DFT results

Calculations on a BaGa4Sn(11-20) slab (P3m1, no. 156) (thickness t = 4.8 Å) with PBEsol yield a surface energy σ of 0.5 J/m2.